Formula	Case	Theory	Remark	Result
a-InGaZnO4 (cooling rate 270 K/ps)	O atom (neighbours Zn at 1.88 Å (which has 4 O), In at 2.15 Å (5 O), In at 2.21 Å (6 O), In at 2.49 Å (6 O)), defect-free, quenched sample 4	LAK ΔSCF on r²SCAN geometries	not checked against measurements; a learned potential made the glass	core-level O 1s binding-energy shift (relative to its element's mean in the defect-free film) -0.39 eV
(0001) surface of ruthenium with every fcc hollow occupied by one hydrogen atom	O atom (bonded to O, and to Ru of the surface) of intact adsorbed O2, coverage 0.99 per nm²	r²SCAN ΔSCF on r²SCAN+rVV10 geometries	not checked against measurements; at best metastable, as a reacted form is lower; a bond of the surface opens	core-level O 1s binding-energy shift (relative to O bonded to 2 H in gaseous H2O, after adding the adsorbate-free surface's work function) -4.55 eV; initial-state part of the O 1s shift (relative to O bonded to 2 H in gaseous H2O, after adding the adsorbate-free surface's work function) 1.53 eV; final-state (screening) part of the O 1s shift (relative to O bonded to 2 H in gaseous H2O, after adding the adsorbate-free surface's work function) -6.08 eV
non-crystalline In-Zn oxide of metal composition In:Zn = 1:1	O atom (neighbours Zn at 2.05 Å (which has 5 O), In at 2.11 Å (4 O), In at 2.28 Å (6 O), In at 2.32 Å (4 O); 2.62 Å from the defect) at an O vacancy holding two H (charge 0; as two H on metals; the missing O was bonded to 4 In; nearest metals In at 2.1 Å, In at 2.2 Å, In at 2.2 Å, In at 2.3 Å and Zn at 3.5 Å)	HSE06 ΔSCF on r²SCAN geometries	not checked against measurements; a learned potential made the glass	core-level O 1s binding-energy shift (relative to its element's mean in the defect-free film) 0.04 eV
GeO2 on (111)-oriented Ge	O atom (bonded to 2 Ge at 1.74 to 1.75 Å with an angle of 129°; 4.6 Å into the amorphous GeO2 from the interface) in a stack	HSE06 ΔSCF	atoms' shifts narrowly missed their lab check; one small model of the interface	core-level O 1s binding-energy shift (relative to the mean line inside the amorphous GeO2) 0.01 eV